compound; space group; case; functional; remark; result
tetragonal TaPd2Zn; No. 123; -; WC; -; density of electronic states g(E) within roughly 0.2 eV on either side of the Fermi level 0.485 states/eV per atom
Hf2Pb; Cmcm; on the lattice of Ti2Pb; HSE06; doubtful: it relaxed to a cell whose proportions differ from the given one's by over 8%; density of electronic states g(E) within roughly 0.2 eV on either side of the Fermi level 0.468 states/eV per atom
cubic ZrHfZn4; No. 216; using the ZrTiZn4 cell parameters; HSE12s; -; density of electronic states g(E) within roughly 0.2 eV on either side of the Fermi level 1.092 states/eV per atom
SbP3; R32; on the lattice of AsP3; LDA; -; "density of electronic states g(E) within roughly 0.2 eV on either side of the Fermi level 0.426 states/eV per atom; average band velocity magnitude at EF 4.627 10⁵ m/s"
Al2PAs; R-3m; -; r2SCAN; -; density of electronic states g(E) within roughly 0.2 eV on either side of the Fermi level 0.277 states/eV per atom
Sn4SiGe3; P3m1; -; optB88-vdW; -; density of electronic states g(E) within roughly 0.2 eV on either side of the Fermi level 0.036 states/eV per atom
tetragonal LaMg6Al2; No. 123; -; HSE06; doubtful; density of electronic states g(E) within roughly 0.2 eV on either side of the Fermi level 0.302 states/eV per atom
monoclinic Nb2CP2; No. 12; -; vdW-DF3-opt2; -; density of electronic states g(E) within roughly 0.2 eV on either side of the Fermi level 0.300 states/eV per atom
rhombohedral In4NAs2P; No. 160; -; MS-B86bl; -; density of electronic states g(E) within roughly 0.2 eV on either side of the Fermi level 0.098 states/eV per atom
tetragonal Ti2ZnSb3; No. 115; -; HSE06; -; density of electronic states g(E) within roughly 0.2 eV on either side of the Fermi level 0.447 states/eV per atom
monoclinic ZnAu2Al; No. 8; -; HSE06; -; "density of electronic states g(E) within roughly 0.2 eV on either side of the Fermi level 0.188 states/eV per atom; average band velocity magnitude at EF 12.35 10⁵ m/s"
Ba2LiAuAs2; P-6m2; -; LDA; -; density of electronic states g(E) within roughly 0.2 eV on either side of the Fermi level 0.028 states/eV per atom
trigonal ZrTiC2; No. 164; -; HSE06; -; density of electronic states g(E) within roughly 0.2 eV on either side of the Fermi level 0.114 states/eV per atom
orthorhombic FeNi3B2; No. 42; -; optB88-vdW; not the ground state; "density of electronic states g(E) within roughly 0.2 eV on either side of the Fermi level 0.791 states/eV per atom; spin polarization P close to the Fermi level -28.67 %; largest on-site spin moment 1.946 μ_B"
cubic Ca3MgO; No. 221; using the Ba3MgO cell parameters; BLYP; -; density of electronic states g(E) within roughly 0.2 eV on either side of the Fermi level 0.616 states/eV per atom
trigonal CaMn2As2; No. 164; -; rev-vdW-DF2; not the ground state; "density of electronic states g(E) within roughly 0.2 eV on either side of the Fermi level 1.083 states/eV per atom; spin polarization P close to the Fermi level -29.25 %; largest on-site spin moment 3.917 μ_B"
tetragonal WMnAl; No. 107; -; HISS; -; "density of electronic states g(E) within roughly 0.2 eV on either side of the Fermi level 0.273 states/eV per atom; average band velocity magnitude at EF 4.147 10⁵ m/s; isotropic shear modulus μ (Hill approximation) 140.5 GPa; polycrystalline Young's modulus (Hill) 349.8 GPa; stiffness matrix element C11 431.6 GPa; stiffness matrix element C12 122.5 GPa"
Ti3W5; Cmmm; -; SCAN; -; density of electronic states g(E) within roughly 0.2 eV on either side of the Fermi level 1.200 states/eV per atom
hexagonal NbAl2; No. 191; -; PBEsol; -; "density of electronic states g(E) within roughly 0.2 eV on either side of the Fermi level 0.602 states/eV per atom; average band velocity magnitude at EF 4.158 10⁵ m/s"
tetragonal PtIr2Cu; No. 123; -; PBEsol+SOC; doubtful; "density of electronic states g(E) within roughly 0.2 eV on either side of the Fermi level 1.139 states/eV per atom; average band velocity magnitude at EF 3.235 10⁵ m/s"
cubic W3Cr; No. 223; -; LAK; doubtful; density of electronic states g(E) within roughly 0.2 eV on either side of the Fermi level 0.327 states/eV per atom
orthorhombic HfZr3C4; No. 65; -; HISS; -; density of electronic states g(E) within roughly 0.2 eV on either side of the Fermi level 0.088 states/eV per atom
cubic Mg2Sc6O; No. 225; -; HSE06; -; density of electronic states g(E) within roughly 0.2 eV on either side of the Fermi level 0.660 states/eV per atom
tetragonal Pd3Ga2; No. 139; -; optB88-vdW; -; density of electronic states g(E) within roughly 0.2 eV on either side of the Fermi level 0.343 states/eV per atom
cubic MgTiNi4; No. 216; using the MgHfNi4 cell parameters; r2SCAN; -; "density of electronic states g(E) within roughly 0.2 eV on either side of the Fermi level 0.734 states/eV per atom; directionally averaged bare plasma frequency 2.619 eV; orientationally averaged ρλ figure of merit 18.95 10⁻¹⁶ Ω m²"
orthorhombic ScPdAg; No. 63; -; r2SCAN; -; density of electronic states g(E) within roughly 0.2 eV on either side of the Fermi level 0.465 states/eV per atom
trigonal Ga2Al2AsN3; No. 156; -; HSE06; -; density of electronic states g(E) within roughly 0.2 eV on either side of the Fermi level 0.092 states/eV per atom
HfTiNbN3; I4mm; at 4.5 GPa; r2SCAN; -; density of electronic states g(E) within roughly 0.2 eV on either side of the Fermi level 0.314 states/eV per atom
cubic IrPdCuGa; No. 216; P = 10 GPa; LDA; -; "density of electronic states g(E) within roughly 0.2 eV on either side of the Fermi level 0.323 states/eV per atom; average band velocity magnitude at EF 5.984 10⁵ m/s"
W2GaC; R3m; +2.4% biaxial strain in the (0001) plane, other dimensions held; rMS-RPBEl; -; "density of electronic states g(E) within roughly 0.2 eV on either side of the Fermi level 0.635 states/eV per atom; average band velocity magnitude at EF 4.815 10⁵ m/s; strain energy 19.80 meV atom⁻¹; average in-plane stress (σxx + σyy)/2 (tensile > 0) 9.106 GPa"
orthorhombic Ta2Nb2CN3; No. 25; -; MGGAC; -; density of electronic states g(E) within roughly 0.2 eV on either side of the Fermi level 0.418 states/eV per atom
tetragonal MnFeO2; No. 123; -; rVV10+SOC; -; "density of electronic states g(E) within roughly 0.2 eV on either side of the Fermi level 0.701 states/eV per atom; largest on-site spin moment 3.288 μ_B; maximum absolute m_orb over all atomic sites 0.033 μ_B"